Computed values

ZrSiO<sub>4</sub> with an amorphous structure, reaction Si-O + H2 → Si-H + H-O of one molecule with one Si-O bond, attack at Si with 4 O nearest neighbors, breaking a typical 1.65 Å bond to O, which has 1 Si and 2 Zr neighbors and bond angles of 98° and 139° with that bond by transition-state theory on r²SCAN+rVV10 (remark: not checked against measurements; a learned potential made the glass; includes the molecule's move from another atom, where it may react more easily; the attacked bond doesn't fully break; no tunnelling or back reaction) => log10 of the frequency factor in s⁻¹ at 25 °C, zero-point term included 13.3, log10 of the frequency factor in s⁻¹ at 400 °C, zero-point term included 12.9, log10 of the frequency factor in s⁻¹ at 900 °C, zero-point term included 12.7
a-SiO_x with x = 1.5 (simulation cell: Si<sub>44</sub>O<sub>66</sub>), reaction Si-O + H2 → Si-H + H-O of one molecule with one Si-O bond, single 1.66 Å Si-O bond singled out for a low TS, attacked Si center bearing 2 O and 2 Si, outgoing O attached to 2 Si with its other bond 147° from the one that breaks by transition-state theory on r²SCAN+rVV10 (remark: not checked against measurements; the glass is a bond-switching model; no tunnelling or back reaction) => log10 of the frequency factor in s⁻¹ at 900 °C, zero-point term included 10.1
porous carbon-doped oxide (SiCOH) with a methyl-to-silicon ratio of 2:3 (Si<sub>27</sub>C<sub>18</sub>O<sub>45</sub>H<sub>54</sub> supercell), reaction Si-O + CH3OH → Si-OCH3 + H-O of one molecule with one Si-O bond, for one representative 1.62 Å Si–O bond, attacked Si coordinated by 3 O and 1 C, leaving O by 2 Si, Si–O–Si angle 139° by transition-state theory on r²SCAN+rVV10 (remark: not checked against measurements; the glass is a bond-switching model; no tunnelling or back reaction) => log10 of the frequency factor in s⁻¹ at 25 °C, zero-point term included 12.3, lg k at 400 °C (rate constant k in s⁻¹, reactant molecule already beside the bond) -2.7, log₁₀ k<sub>eff</sub> (effective rate per bond in s⁻¹, equilibrium with 1 bar gas, 400 °C) -7.2, log10 of the frequency factor in s⁻¹ at 400 °C, zero-point term included 11.6, lg k at 900 °C (rate constant k in s⁻¹, reactant molecule already beside the bond) 3.1, log₁₀ k<sub>eff</sub> (effective rate per bond in s⁻¹, equilibrium with 1 bar gas, 900 °C) -2.3
SnO<sub>2</sub> with an amorphous structure, reaction Sn-O + H2 → Sn-H + H-O of one molecule with one Sn-O bond, bond selected as typical, Sn–O distance 2.03 Å, first shell of 6 O for the attacked Sn and 3 Sn for the leaving O, Sn–O–Sn angles involving the bond 107°, 127° by transition-state theory on r²SCAN+rVV10 (remark: not checked against measurements; a learned potential made the glass; reducing the cations instead may be far more favourable; the attacked bond doesn't fully break; no tunnelling or back reaction) => log10 of the frequency factor in s⁻¹ at 25 °C, zero-point term included 13.8, log10 of the frequency factor in s⁻¹ at 400 °C, zero-point term included 13.1, log10 of the frequency factor in s⁻¹ at 900 °C, zero-point term included 12.9
Si<sub>40</sub>O<sub>40</sub>N<sub>18</sub>C<sub>10</sub>H<sub>14</sub> model of amorphous SiOCN with 11 at.% hydrogen, reaction Si-N + H2S → Si-SH + H-N of one molecule with one Si-N bond, single representative site, d(Si–N) = 1.74 Å, attacked Si coordination: 2 O + 2 N, leaving N coordination: 3 Si, ∠Si–N–Si = 107° and 124° to the breaking bond by transition-state theory on r²SCAN+rVV10 (remark: not checked against measurements; the glass is a bond-switching model; rough, as the saddle's unstable mode wasn't resolved; no tunnelling or back reaction) => log10 of the frequency factor in s⁻¹ at 25 °C, zero-point term included 10.4, lg k at 400 °C (rate constant k in s⁻¹, reactant molecule already beside the bond) -9.9, log₁₀ k<sub>eff</sub> (effective rate per bond in s⁻¹, equilibrium with 1 bar gas, 400 °C) -12.5, log10 of the frequency factor in s⁻¹ at 400 °C, zero-point term included 10.6, lg k at 900 °C (rate constant k in s⁻¹, reactant molecule already beside the bond) -1.2, log₁₀ k<sub>eff</sub> (effective rate per bond in s⁻¹, equilibrium with 1 bar gas, 900 °C) -5.2
Ta<sub>2</sub>O<sub>5</sub> with an amorphous structure, reaction Ta-O + H2S → Ta-SH + H-O of one molecule with one Ta-O bond, for cleavage of one 1.84 Å bond selected for a low transition-state energy, where the attacked Ta has 6 O neighbors and the departing O has 2 Ta neighbors, with an Ta–O–Ta angle of 141° by transition-state theory on r²SCAN+rVV10 (remark: not checked against measurements; a learned potential made the glass; other bonds change too; includes the molecule's move from another atom, where it may react more easily; the attacked bond doesn't fully break; a higher saddle may lie on the way; no tunnelling or back reaction) => log10 of the frequency factor in s⁻¹ at 25 °C, zero-point term included 12.3, log10 of the frequency factor in s⁻¹ at 400 °C, zero-point term included 12.5, log10 of the frequency factor in s⁻¹ at 900 °C, zero-point term included 12.6
fluorosilicate glass (SiOF) with 7 atomic percent fluorine (model composition Si<sub>36</sub>F<sub>8</sub>O<sub>68</sub>), reaction Si-O + H2S → Si-SH + H-O of one molecule with one Si-O bond, for cleavage of one 1.63 Å bond selected for a low transition-state energy, where the attacked Si has 4 O neighbors and the departing O has 2 Si neighbors, with an Si–O–Si angle of 132° by transition-state theory on r²SCAN+rVV10 (remark: not checked against measurements; the glass is a bond-switching model; the highest of 2 saddles; rough, as the saddle's unstable mode wasn't resolved; no tunnelling or back reaction) => log10 of the frequency factor in s⁻¹ at 25 °C, zero-point term included 10.1, lg k at 400 °C (rate constant k in s⁻¹, reactant molecule already beside the bond) -2.5, log₁₀ k<sub>eff</sub> (effective rate per bond in s⁻¹, equilibrium with 1 bar gas, 400 °C) -5.7, log10 of the frequency factor in s⁻¹ at 400 °C, zero-point term included 10.5, lg k at 900 °C (rate constant k in s⁻¹, reactant molecule already beside the bond) 3.2, log₁₀ k<sub>eff</sub> (effective rate per bond in s⁻¹, equilibrium with 1 bar gas, 900 °C) -1.1
GeO<sub>2</sub> with an amorphous structure, reaction Ge-O + HCl → Ge-Cl + H-O of one molecule with one Ge-O bond, for cleavage of one 1.75 Å bond selected for a low transition-state energy, where the attacked Ge has 4 O neighbors and the departing O has 2 Ge neighbors, with an Ge–O–Ge angle of 119° by transition-state theory on r²SCAN+rVV10 (remark: not checked against measurements; a learned potential made the glass; other bonds change too; the highest of 3 saddles; rough, as the saddle's unstable mode wasn't resolved; a higher saddle may lie on the way; no tunnelling or back reaction) => log10 of the frequency factor in s⁻¹ at 25 °C, zero-point term included 11.7, lg k at 400 °C (rate constant k in s⁻¹, reactant molecule already beside the bond) 8.4, log₁₀ k<sub>eff</sub> (effective rate per bond in s⁻¹, equilibrium with 1 bar gas, 400 °C) 5.3, log10 of the frequency factor in s⁻¹ at 400 °C, zero-point term included 11.4, lg k at 900 °C (rate constant k in s⁻¹, reactant molecule already beside the bond) 9.6, log₁₀ k<sub>eff</sub> (effective rate per bond in s⁻¹, equilibrium with 1 bar gas, 900 °C) 5.3
As<sub>2</sub>Se<sub>3</sub> with an amorphous structure, reaction As-As + HF → As-F + H-As of one molecule with one As-As bond, at one 2.57 Å bond picked for a low product, with the attacked As bonded to 2 Se and 1 As, and the leaving As to 2 Se and 1 As at angles of 97° and 98° to the bond by transition-state theory on r²SCAN+rVV10 (remark: not checked against measurements; a learned potential made the glass; other bonds change too; a higher saddle may lie on the way; no tunnelling or back reaction) => log10 of the frequency factor in s⁻¹ at 900 °C, zero-point term included 12.7
GeS<sub>2</sub> with an amorphous structure, reaction Ge-S + HBr → Ge-Br + H-S of one molecule with one Ge-S bond, for cleavage of one 2.21 Å bond selected for a low transition-state energy, where the attacked Ge has 4 S neighbors and the departing S has 2 Ge neighbors, with an Ge–S–Ge angle of 99° by transition-state theory on r²SCAN+rVV10 (remark: not checked against measurements; a learned potential made the glass; the attacked bond doesn't fully break; no tunnelling or back reaction) => log10 of the frequency factor in s⁻¹ at 900 °C, zero-point term included 12.5